Calculated properties

| Crystal | Case | Functional | Remark | Result |
|---|---|---|---|---|
| Mg_1 on clean ZrN(100) | - | r²SCAN+rVV10 | the program warned about an electronic state | distance to the closest N atom at the energetically most favorable site 2.18 angstrom; adsorption height at the most stable site, measured from the clean surface's topmost atom 2.13 angstrom; Bader charge at the lowest-energy site 0.36 e; adatom local spin magnetic moment, magnitude, by Hirshfeld analysis at the energetically most favorable site 0.00 Bohr magnetons |
| Si substituting for Hf at the (100) twin boundary in monoclinic HfO2 | charge 0e, solute coverage 1/1.10 nm⁻² | r2SCAN | not checked against measurements | Rice-Wang change in work of separation per solute atom, solute at its most stable site on either fracture surface (negative if embrittling) -1.45 eV; change in work of separation per unit area (solute at its most stable site on either fracture surface) -0.21 J/m2; E(solute at its most stable site on either fracture surface) − E(solute substituted in bulk HfO2) -1.51 eV |
| the aqueous cleavage of the B-O bond of BF2-OSi(OH)3 (a cluster model of borosilicate glass) by HF | 3 further explicit waters, etchant at 1 mol/L, associative path | DLPNO-CCSD(T)/CBS//B3LYP-D4 plus ωB97M-V/SMD solvation | this method missed its lab check | product-complex free energy at 25 °C, referenced to the free reactants -40.0 kJ mol⁻¹ |
| amorphous SiO2 surface with 4.1 OH groups per nm² | band of the umbrella of CH3 bonded to C (one mode per cell) at the reacting site after the step (O)2Hf(NEtMe)2* + H2O → (O)2Hf(NEtMe)(OH)* + HNEtMe (earlier: Hf(NEtMe)4 binds at O-H and loses NEtMe as HNEtMe, then the grafted group loses NEtMe as HNEtMe to another O-H), supercell cross-section 1.5 nm² | r²SCAN+rVV10 | not checked against measurements; one small patch, and a learned potential made the glass; the product may have lower forms | out-of-plane IR intensity per cell 5.8 km/mol |
| gaseous SiF3(hmds) | name: (bis(trimethylsilyl)amino)trifluorosilane | PBE0-D3(BJ)//ωB97X-D3(BJ) | not checked against measurements | first vertical ionization energy 9.21 eV; adiabatic ionization energy 8.77 eV |
| bulk AlP (F-43m) in which Zn substitutes for 6.25% of the Al (N_Zn = 1.5×10²¹ cm⁻³) | neutral dopants arranged periodically, fixed undoped r2SCAN cell, without spin-orbit interaction | TASK on r²SCAN geometries | not checked against measurements | calculated E_g (undoped host) 2.492 eV |
| β-Mo2N, clean (001) surface | ordered monolayer of the carboxylic acid C5H10O2 (R-COOH → RCOO* + ½ H2, R = butyl), 5.54 molecules/nm², 1 per cell | rev-vdW-DF2 | not checked against measurements; r2SCAN+rVV10's magnetism here may be an artefact; the uncoated surface has a lower, rebuilt form | average reaction energy per adsorbate (uncoated surface and gas as reference, negative = favourable) -2.69 eV; energy change per unit area on reaction of the gas with the uncoated surface (negative if energy is released) -14.9 eV/nm² |
| gas-phase dissociative electron attachment e⁻ + AlCl3(NMe3) → AlCl2(NMe3) + Cl⁻ | - | CCSD(T)//ωB97X-D3(BJ) | not checked against measurements | 0 K thermochemical threshold energy 1.89 eV |
| yttrium and tungsten co-doped tetragonal-phase HfO2 (P42/nmc), at 12.5% and 6.25% of cation sites, respectively | unstressed, disorder represented by a single Hf26Y4W2O64 quasirandom cell | PBEsol | the same calculation in r2SCAN+rVV10 missed its lab check; the tetragonal cell is distorted, and is tetragonal only on average | one third of the trace of the static dielectric tensor at fixed strain 30.4; lowest eigenvalue of the clamped static dielectric tensor 24.7; intermediate principal static dielectric constant (strain-clamped) 32.6; largest principal static ε_r at constant strain 33.8 |
| bare (111)-oriented platinum surface | N atom (in C6H18N3Ti; bonded to 2 C and Ti) of the adsorbed product of the step Ti(NMe2)4 → Ti(NMe2)3* + NMe2*, adsorbed at a surface density of 0.94 × 10¹⁴ per cm² | RPBE ΔSCF on r²SCAN+rVV10 geometries | its lab check passed, but had no case like this; the program warned about the relaxation's electronic state; the product may have lower forms | N 1s core-level binding energy relative to E_F (calibrated against one experimental peak) 397.76 eV |
| amorphous In-Ga oxide (In:Ga = 1:1) | O atom (bonded to 3 In and 1 Ga at 1.88 to 2.28 Å), defect-free, quenched sample 5 | r²SCAN with semicore states | such values missed their lab check; a learned potential made the glass; the sign means little, as η is near 1 | ¹⁷O quadrupole coupling C_Q (eQV_zz/h) -2.96 MHz |
| Na2Si2O5 glass | one Ar atom, at one cell's bottleneck, in a ring of 2 Na, 4 Si and 6 O atoms, centred 2.13 Å from the nearest atom of the undisturbed glass, closest contact Ar to Na 2.53 Å, at the transition state | r²SCAN+rVV10 | a learned potential made the glass; bonds of the glass change | QTAIM charge of Ar -0.03 e; maximum displacement magnitude among the glass matrix atoms 0.60 angstrom; glass strain energy 0.75 eV |
| N/Al(100) (single adatom) | - | transition-state theory on RPBE with r²SCAN+rVV10's prefactor | the same calculation in r2SCAN+rVV10 missed its lab check on barriers | surface-diffusion hop rate per path, lowest-barrier direction, 25 °C 140000 s⁻¹; surface-diffusion hop rate per path, lowest-barrier direction, 100 °C 5.6e+06 s⁻¹; surface-diffusion hop rate per path, lowest-barrier direction, 250 °C 3.9e+08 s⁻¹; surface-diffusion hop rate per path, lowest-barrier direction, 400 °C 4.2e+09 s⁻¹ |
| OH-terminated Si(111) (one OH per surface Si atom) | gain peak (mostly the O-H stretch of hydrogen-bonded OH bonded to Si) in the infrared difference spectrum (after less before, reacting groups only, field normal to the surface, 20 cm-1 line width) of the step O-H* + HfCl4 → O-HfCl3* + HCl, supercell cross-section 1.2 nm² | r²SCAN+rVV10 | an idealized termination; the product may have lower forms | harmonic vibrational wavenumber ν̃ 3552 cm⁻¹ |
| argutite (germanium dioxide) | interstitial Pd (Pd(i)), in the most stable geometry along its diffusion pathway | HSE06 | a rival form or path lies close; not checked against measurements | Ω_rel at q = 0 19.9 Å3 |
| reaction SiH2I2* → SiH2I* + I* on Si-terminated PtSi(011) (axes b < a < c) precovered with 3.8 CH3 per nm² | cell cross-section 1.58 nm^2 | RPBE//rev-vdW-DF2 | it binds differently on the clean surface | E_TS(covered) − E_TS(clean), both relative to the gas phase 0.27 eV |